Computed values

Crystal & Symmetry & Case & Method & Remark & Result \\
\hline
a-InGaZnO$_{4}$ (cooling rate 270 K/ps) & - & O atom (bonded to 3 In and 1 Zn; to 3 In and 2 Zn without the defect; 3.16 Å from the defect) at an O vacancy (charge 0; the missing O was bonded to 2 In and 2 Zn; nearest metals In at 1.4 Å, Zn at 2.0 Å, Zn at 2.0 Å, Zn at 3.3 Å and Ga at 3.3 Å) & DFT-r2SCAN & not checked against measurements; a learned potential made the glass; the structure isn't a minimum in HSE06; includes a lasting rearrangement of the glass; with the core hole its sign may differ & ΔE$_{B}$(O 1s, initial state) with respect to the pristine-film O average -0.29 eV; O 1s binding energy shift in the initial-state approximation, relative to the same atom without the defect -0.02 eV \\
H⁺ fragment ion production via e⁻ + P(O)H$_{2}$ → P(O)H + H⁺ + 2e⁻ in the gas phase & - & - & PBE0-D3(BJ)//ωB97X-D3(BJ) & not checked against measurements & 0 K thermochemical threshold energy 15.85 eV \\
reaction Ru(CH2CHCHCH2)(PhEt)* → Ru(CH2CHCHCH2)* + PhEt* on Ru(0001) precovered with 10.1 H per nm² & - & 1.59 nm² cell, PhEt: ethylbenzene & harmonic transition-state theory on rev-vdW-DF2 & this method missed its lab check on clean surfaces' barriers; the barrier may be far too high, as the path may not begin at the reactant's lowest pose; the search may have missed a lower arrangement of the layer; may be too fast, as any rise to the separated fragments isn't counted & log10(k$_{f}$/s⁻¹) at 200 °C 8.2; log10(k$_{f}$/s⁻¹) at 300 °C 9.1; log10(k$_{f}$/s⁻¹) at 400 °C 9.7; common logarithm of the reaction probability per surface collision from the gas phase at 300 °C, layer blocking not included 0.0 \\
ion-pair production in the gas phase (e + TaHF$_{2}$ → TaHF⁺ + F⁻ + e) & - & - & B2GP-PLYP-D3(BJ)//ωB97X-D3(BJ) & not checked against measurements; a ground state's spin is unsure & 0 K thermochemical threshold energy 11.11 eV \\
pristine Cu(111) & - & C atom (bonded to 2 C and N) of intact adsorbed aniline, coverage 1.14 × 10¹⁴ cm⁻² & r²SCAN on r²SCAN+rVV10 geometries & - & ground-state q$_{Bader}$(C) 0.28 e; final-state Bader charge of C, including the core-hole charge -0.88 e; screening electrons gained by the adsorbate with the core hole (Bader count, which overstates charge transfer) 0.70 \\
β-Ga2O3 & C2/m & Ti on Ga's site, octahedral Ga site, charge +1, no free-carrier scattering, 1e20 defects/cm³ & r²SCAN + T-matrix and Boltzmann transport & this method missed its lab check on dopants that give free carriers; the change in the bonds probably reaches beyond the atoms calculated; the longest shear waves are probably too slow & avg. phonon-defect scattering rate (ΔM only, f = 1 THz) 0.0077 ns⁻¹ \\
O interstitial near the amorphous Al$_{2}$O$_{3}$/amorphous InGaZnO$_{4}$ interface & - & depth of 1.5 Å in amorphous InGaZnO$_{4}$ from interface 1, 1 O neighbor(s) in charge state +2, 1 Al and 1 Ga neighbor(s) in charge state -2 & TASK & one site in one model; the glass itself may hold the carrier; includes a wider rearrangement of the stack; the defect moves or rebonds away from this site; not converged with the cell's size; its depth differs with its charge; the same calculation in HSE06 missed its lab check & E$_{t}$ − E$_{v}$ (+1/-2), a-InGaZnO$_{4}$ 0.27 eV \\
a-In–Ga–Zn–O with cation ratio In:Ga:Zn = 4:2:3 & - & O atom (bonded to 3 In and 1 Zn at 1.91 to 2.25 Å), no defects, quench #1 & HSE06 on r²SCAN geometries & such values missed their lab check; a learned potential made the glass & ¹⁷O NMR quadrupolar coupling parameter C_Q -2.58 MHz \\
Mo5Si3 & I4/mcm & Si on Mo's site, the 4b Mo site & PBEsol + dilute-defect thermodynamics & not checked against measurements & effective E$_{f}$ of the defect in stoichiometric material at low T 1.48 eV \\
a regular O atom near the interface of amorphous SiO2 on amorphous InGaZnO4 & - & 5.6 Å into the amorphous SiO2 from interface 2, total charge +1, reaction: among the atoms of O-H, a step that breaks O-H and forms O-H & r²SCAN + transition-state theory with a kT/h prefactor & one path at one site in one model; a more direct path may be much lower; not checked against measurements & base-10 logarithm of the zero-point-corrected forward rate in s⁻¹ at 125 °C 8.2; base-10 logarithm of the zero-point-corrected forward rate in s⁻¹ at 400 °C 10.3 \\
Sn4P3 & R-3m & r2SCAN structure & HSE06 + Boltzmann transport with a constant mean free path & the same calculation in r2SCAN missed its lab check; the mean Hall coefficient's sign depends on the scattering that is assumed & low-field ordinary Hall constant at 295 K for a field applied along the a direction (positive if hole-like) 2.70 ×10⁻¹⁰ m³/C; initial slope dρ_H/dB of the ordinary Hall resistivity at 295 K for B ∥ c (negative if electron-like) 3.97 ×10⁻¹⁰ m³/C; direction-averaged ordinary low-field Hall coefficient R$_{H}$ at 295 K (negative for electrons) 3.12 ×10⁻¹⁰ m³/C \\
OH-terminated m-ZrO$_{2}$(-111) (4.5 bridging OH nm⁻²) & - & N atom (in C6H17N2OZr; bonded to 2 C and Zr, and to Zr of the surface) of the adsorbed product of the step O-Zr(NEtMe)3* + H2O → O-Zr(NEtMe)2(OH)* + HNEtMe (earlier: Zr(NEtMe)4 binds at O-H and loses NEtMe as HNEtMe), coverage 0.75 × 10¹⁴ cm⁻² & PBEsol ΔSCF on r²SCAN+rVV10 geometries & not checked against measurements; the product may have lower forms & N 1s core-electron binding energy shift ΔCEBE relative to N with 2 C and Zr as bonded neighbours in Zr(NEtMe)4 vapour 0.04 eV \\